ordered AgHgCl1.5Br0.5 (space group Pmm2) / LDA+U / calculated bandgap energy: 0.0 eV